According to transition-state theory on r²SCAN+rVV10, the reaction Si-H + HCl → Si-Cl + H2 of one molecule with one Si-H bond in hydrogenated amorphous silicon carbonitride (SiCN:H) with 21% H (modelled as Si46N32C26H28) (at one 1.5 Å bond picked as typical, with the attacked Si bonded to H at 1.50, C at 1.78, C at 1.82 and C at 1.97 Å, and the leaving H to 1 Si) (remark: not checked against measurements; the glass is a bond-switching model; other bonds change too; this glass's gap and easiest reactions may be those of defects; no tunnelling or back reaction) has a log10 of the rate constant in s⁻¹ from the pre-reaction complex at 400 °C of 1.9, a log₁₀ of the pseudo-first-order rate constant per bond in s⁻¹, in equilibrium with gas at 1 bar and 400 °C of -1.2, a log10 of the rate constant in s⁻¹ from the pre-reaction complex at 900 °C of 6.4 and a log₁₀ of the pseudo-first-order rate constant per bond in s⁻¹, in equilibrium with gas at 1 bar and 900 °C of 2.0.

According to r²SCAN+rVV10 + harmonic transition-state theory on rescaled rev-vdW-DF2 geometries and vibrations, outward diffusive transport of carbon at the aluminum termination of θ-CuAl₂(001) (1.4 C atoms/nm², from the lowest-energy site at a depth of 2.15–5 Å to the lowest-energy site within 2.15 Å below the surface) (remark: not checked against measurements) has a log₁₀(k/s⁻¹) at 200 °C of 6.0, a log₁₀(k/s⁻¹) at 300 °C of 7.2 and a log₁₀(k/s⁻¹) at 400 °C of 8.1.

At the RPBE + harmonic transition-state theory on rescaled rev-vdW-DF2 geometries and vibrations level, penetration of atomic hydrogen into the silicon-terminated (110) surface of Mo₃Si (at 10.3 H nm⁻² (7 in the cell), for the most weakly bound atom with the others left on the surface: lowest-energy site within 2.15 Å → lowest-energy site 2.15 to 4.3 Å deep, tunneling ignored) (remark: not checked against measurements) shows a log₁₀(k/s⁻¹) at 200 °C of 5.0, a log₁₀(k/s⁻¹) at 300 °C of 6.4 and a log₁₀(k/s⁻¹) at 400 °C of 7.5.

At the r²SCAN+rVV10 + harmonic transition-state theory on rescaled rev-vdW-DF2 geometries and vibrations level, P diffusion toward the bulk at the Rh(111) surface (1.8 P nm⁻², incorporation from the most stable surface site into the most stable subsurface site (2.15–4.3 Å deep)) (remark: not checked against measurements; the slab may have a lower magnetic state; the saddle leads to a state with a displaced host atom) shows a log₁₀(k/s⁻¹) at 200 °C of -28.4, a log₁₀(k/s⁻¹) at 300 °C of -21.3 and a log₁₀(k/s⁻¹) at 400 °C of -16.2.

At the transition-state theory on r²SCAN+rVV10 level, the reaction Si-O + HBr → Si-Br + H-O of one molecule with one Si-O bond in amorphous SiOCN with 11 at.% H (Si₄₀O₄₀N₁₈C₁₀H₁₄ model) (at a representative 1.61 Å Si–O bond, attacked Si coordinated by 2 O, 1 N and 1 C, leaving O by 2 Si, Si–O–Si angle 152°) (remark: not checked against measurements; the glass is a bond-switching model; may be several orders of magnitude too high; the attacked bond doesn't fully break; no tunnelling or back reaction) shows a log10 of the rate constant in s⁻¹ from the pre-reaction complex at 25 °C of -28.8 and a log₁₀ of the pseudo-first-order rate constant per bond in s⁻¹, in equilibrium with gas at 1 bar and 25 °C of -28.8.

According to BEEF-vdW + harmonic transition-state theory on rescaled rev-vdW-DF2 geometries and vibrations, outward hopping of atomic N at the Ti(0001) facet (1.9 N atoms/nm², from the most stable subsurface site within 2.15 Å of the surface to the most stable surface site) (remark: the same calculation in rev-vdW-DF2 missed its lab check; magnetic, but relaxed without spin) has a log₁₀(k/s⁻¹) at 200 °C of 2.0, a log₁₀(k/s⁻¹) at 300 °C of 3.9 and a log₁₀(k/s⁻¹) at 400 °C of 5.3.

According to rev-vdW-DF2 + harmonic transition-state theory, in-diffusion of C at N-terminated ε-TaN(10-11) (1.2 C atoms per nm², from the lowest-energy adsorption site to the lowest-energy subsurface site at depth ≤ 2.15 Å) (remark: not checked against measurements; rough, as the saddle is mainly a motion of other atoms) has a log₁₀(k/s⁻¹) at 200 °C of -6.5, a log₁₀(k/s⁻¹) at 300 °C of -3.1 and a log₁₀(k/s⁻¹) at 400 °C of -0.7.

At the RPBE + harmonic transition-state theory on rescaled rev-vdW-DF2 geometries and vibrations level, penetration of atomic sulfur into the silicon-terminated (111) surface of NiSi₂ (2.0 S atoms per nm², from the lowest-energy adsorption site to the lowest-energy subsurface site at depth ≤ 2.58 Å) (remark: not checked against measurements; the saddle leads to a state with a displaced host atom) shows a log₁₀(k/s⁻¹) at 200 °C of -29.3, a log₁₀(k/s⁻¹) at 300 °C of -22.0 and a log₁₀(k/s⁻¹) at 400 °C of -16.9.

According to transition-state theory on r²SCAN+rVV10, the reaction Si-O + H2 → Si-H + H-O of one molecule with one Si-O bond in SiO₂ glass of ordinary density modelled by the bond-switching method (single reaction site picked for a low TS: breaking bond 1.64 Å, first shell of attacked Si 4 O, first shell of leaving O 2 Si, angle at leaving atom 129°) (remark: not checked against measurements; the glass is a bond-switching model; may be several orders of magnitude too high; no tunnelling or back reaction) has a log10 of the rate constant in s⁻¹ from the pre-reaction complex at 25 °C of -24.4 and a log₁₀ of the pseudo-first-order rate constant per bond in s⁻¹, in equilibrium with gas at 1 bar and 25 °C of -28.0.

According to transition-state theory on r²SCAN+rVV10, the reaction Si-O + CH3OH → Si-OCH3 + H-O of one molecule with one Si-O bond in amorphous Si2N2O (at one 1.63 Å bond picked for a low transition state and for a low product, with the attacked Si bonded to 3 O and 1 N, and the leaving O to 2 Si at an angle of 120° to the bond) (remark: not checked against measurements; a learned potential made the glass; may be several orders of magnitude too high; the attacked bond doesn't fully break; no tunnelling or back reaction) has a log10 of the rate constant in s⁻¹ from the pre-reaction complex at 25 °C of -2.8 and a log₁₀ of the pseudo-first-order rate constant per bond in s⁻¹, in equilibrium with gas at 1 bar and 25 °C of -3.0.

According to RPBE + harmonic transition-state theory on rescaled rev-vdW-DF2 geometries and vibrations, O out-diffusion at the Si-terminated C49-TiSi₂(021) surface (axes a < c < b, 1.2 O atoms/nm², from its most stable site 2.37 to 4.73 Å deep to that up to 2.37 Å deep) (remark: not checked against measurements; the real surface would probably be partly covered by its own adatoms) has a log₁₀(k/s⁻¹) at 200 °C of 8.9, a log₁₀(k/s⁻¹) at 300 °C of 9.7 and a log₁₀(k/s⁻¹) at 400 °C of 10.2.

At the rev-vdW-DF2 + harmonic transition-state theory level, outward diffusion of F at the Mo(111) surface (the most weakly bound atom of an adsorbed layer of 5.8 F atoms/nm² (3 per cell), with the others left on the surface, from its most stable site up to 2.15 Å deep to that on the surface) (remark: not checked against measurements; a lower route may have been missed) shows a log₁₀(k/s⁻¹) at 200 °C of 10.2, a log₁₀(k/s⁻¹) at 300 °C of 10.7 and a log₁₀(k/s⁻¹) at 400 °C of 11.0.

At the transition-state theory on r²SCAN+rVV10 level, the reaction Ti-O + CH3OH → Ti-OCH3 + H-O of one molecule with one Ti-O bond in TiO₂ (amorphous) (one typical bond, r = 1.96 Å, θ(Ti–O–Ti) = 99°/102° to it, nearest neighbors of attacked Ti: 6 O, of leaving O: 3 Ti) (remark: not checked against measurements; a learned potential made the glass; other bonds change too; the search is unsure in glasses with a metal; includes the molecule's move from another atom, where it may react more easily; rough, as the saddle's unstable mode wasn't resolved; the attacked bond doesn't fully break; no tunnelling or back reaction) shows a log10 of the rate constant in s⁻¹ from the pre-reaction complex at 400 °C of -15.7 and a log10 of the rate constant in s⁻¹ from the pre-reaction complex at 900 °C of -3.9.

According to BEEF-vdW + harmonic transition-state theory on rescaled rev-vdW-DF2 geometries and vibrations, inward diffusion of F at the Si-terminated IrSi(011) surface (axes b < a < c, the most weakly bound atom of an adsorbed layer of 5.1 F atoms/nm² (4 per cell), with the others left on the surface, from its most stable site on the surface to that up to 2.15 Å deep) (remark: not checked against measurements; a lower route may have been missed) has a log₁₀(k/s⁻¹) at 200 °C of -46.0, a log₁₀(k/s⁻¹) at 300 °C of -35.9 and a log₁₀(k/s⁻¹) at 400 °C of -28.7.

At the rev-vdW-DF2 + harmonic transition-state theory level, oxygen in-diffusion at the Mo/Si-terminated tetragonal MoSi₂(110) surface (O coverage 9.3 nm⁻² (5 per cell), least strongly bound atom, lowest-energy adsorption site → lowest-energy subsurface site (depth ≤ 2.15 Å), others stay on the surface) (remark: not checked against measurements; a whole plane shifted sideways, so it may depend on the slab's size; the highest saddle may be that of a move along the surface; the saddle leads to a state with a displaced host atom; the saddle leads to a state with another adatom moved) shows a log₁₀(k/s⁻¹) at 200 °C of 0.1, a log₁₀(k/s⁻¹) at 300 °C of 2.4 and a log₁₀(k/s⁻¹) at 400 °C of 4.0.

According to transition-state theory on r²SCAN+rVV10, the reaction Si-O + H2 → Si-H + H-O of one molecule with one Si-O bond in ZrSiO₄ (amorphous) (one scissile bond (1.61 Å, chosen for a low TS), attacked Si center bound to 4 O, leaving-group O to 1 Si and 1 Zr at 126° to the scissile bond) (remark: not checked against measurements; a learned potential made the glass; other bonds change too; the search is unsure in glasses with a metal; rough, as the saddle's unstable mode wasn't resolved; the attacked bond doesn't fully break; no tunnelling or back reaction) has a log10 of the rate constant in s⁻¹ from the pre-reaction complex at 400 °C of 0.2, a log₁₀ of the pseudo-first-order rate constant per bond in s⁻¹, in equilibrium with gas at 1 bar and 400 °C of -4.8, a log10 of the rate constant in s⁻¹ from the pre-reaction complex at 900 °C of 4.7 and a log₁₀ of the pseudo-first-order rate constant per bond in s⁻¹, in equilibrium with gas at 1 bar and 900 °C of 0.0.

At the transition-state theory on r²SCAN+rVV10 level, the reaction Ge-S + HCl → Ge-Cl + H-S of one molecule with one Ge-S bond in GeS₂ (amorphous) (scission of a representative 2.27 Å bond, with 4 S around the attacked germanium and 2 Ge subtending 82° at the leaving sulfur) (remark: not checked against measurements; a learned potential made the glass; may be several orders of magnitude too high; a higher saddle may lie on the way; no tunnelling or back reaction) shows a log10 of the rate constant in s⁻¹ from the pre-reaction complex at 25 °C of -8.4 and a log₁₀ of the pseudo-first-order rate constant per bond in s⁻¹, in equilibrium with gas at 1 bar and 25 °C of -9.8.

According to r²SCAN+rVV10 + harmonic transition-state theory on rescaled rev-vdW-DF2 geometries and vibrations, outward diffusion of O at the Al/Ru-terminated RuAl(110) surface (the most weakly bound atom of an adsorbed layer of 10.5 O atoms/nm² (8 per cell), with the others left on the surface, from its most stable site up to 2.15 Å deep to that on the surface) (remark: not checked against measurements; the slab may have a lower magnetic state; the saddle leads to a state with another adatom moved) has a log₁₀(k/s⁻¹) at 200 °C of 6.7, a log₁₀(k/s⁻¹) at 300 °C of 7.7 and a log₁₀(k/s⁻¹) at 400 °C of 8.5.

According to BEEF-vdW + harmonic transition-state theory on rescaled rev-vdW-DF2 geometries and vibrations, S diffusion toward the bulk at the Ru(0001) surface (1.7 S nm⁻², incorporation from the most stable surface site into the most stable subsurface site (2.15–4.3 Å deep)) (remark: not checked against measurements; the saddle leads to a state with a displaced host atom) has a log₁₀(k/s⁻¹) at 200 °C of -56.3, a log₁₀(k/s⁻¹) at 300 °C of -44.3 and a log₁₀(k/s⁻¹) at 400 °C of -35.9.

According to transition-state theory on r²SCAN+rVV10, the reaction Al-N + H2 → Al-H + H-N of one molecule with one Al-N bond in amorphous Al3O3N (at one 1.97 Å bond picked as typical, with the attacked Al bonded to 3 O and 2 N, and the leaving N to 4 Al at angles of 88°, 98° and 124° to the bond) (remark: not checked against measurements; a learned potential made the glass; other bonds change too; the search is unsure in glasses with a metal; no tunnelling or back reaction) has a log10 of the rate constant in s⁻¹ from the pre-reaction complex at 400 °C of 0.9, a log₁₀ of the pseudo-first-order rate constant per bond in s⁻¹, in equilibrium with gas at 1 bar and 400 °C of -13.7, a log10 of the rate constant in s⁻¹ from the pre-reaction complex at 900 °C of 6.0 and a log₁₀ of the pseudo-first-order rate constant per bond in s⁻¹, in equilibrium with gas at 1 bar and 900 °C of -5.1.

At the r²SCAN+rVV10 + harmonic transition-state theory on rescaled rev-vdW-DF2 geometries and vibrations level, inward N diffusion at stepped Ir(211) (N overlayer of areal density 5.5 nm⁻² (4 atoms per cell), most weakly held atom penetrating from its optimal site no more than 2.15 Å beneath the surface to its optimal site 2.15 to 4.3 Å beneath it, remainder left adsorbed) (remark: not checked against measurements) shows a log₁₀(k/s⁻¹) at 200 °C of -15.0, a log₁₀(k/s⁻¹) at 300 °C of -10.1 and a log₁₀(k/s⁻¹) at 400 °C of -6.7.

According to RPBE + harmonic transition-state theory on rescaled rev-vdW-DF2 geometries and vibrations, penetration of atomic sulfur into the scandium-terminated (010) surface of ScSi (lattice parameters c < a < b, S coverage 1.7 nm⁻², from the lowest-energy surface site to the lowest-energy site no deeper than 2.15 Å) (remark: not checked against measurements; run without spin, though it may be magnetic; a whole plane shifted sideways, so it may depend on the slab's size; a lower route may have been missed; the saddle leads to a state with a displaced host atom) has a log₁₀(k/s⁻¹) at 200 °C of -29.5, a log₁₀(k/s⁻¹) at 300 °C of -22.3 and a log₁₀(k/s⁻¹) at 400 °C of -17.2.

According to rev-vdW-DF2 + harmonic transition-state theory, inward diffusion of F at the Al-terminated NiAl(100) surface (1.5 F atoms/nm², from its most stable site on the surface to that up to 2.15 Å deep) (remark: not checked against measurements) has a log₁₀(k/s⁻¹) at 200 °C of -35.4, a log₁₀(k/s⁻¹) at 300 °C of -27.2 and a log₁₀(k/s⁻¹) at 400 °C of -21.4.

At the rev-vdW-DF2 + harmonic transition-state theory level, indiffusion of atomic oxygen at the nickel/silicon-terminated NiSi(010) surface (cell axes b < a < c, 1.7 O per nm², starting at the favoured surface site and ending at the favoured site ≤ 2.15 Å deep) (remark: not checked against measurements; a whole plane shifted sideways, so it may depend on the slab's size; a lower route may have been missed; rough, as the saddle is mainly a motion of other atoms) shows a log₁₀(k/s⁻¹) at 200 °C of -24.0, a log₁₀(k/s⁻¹) at 300 °C of -17.6 and a log₁₀(k/s⁻¹) at 400 °C of -13.0.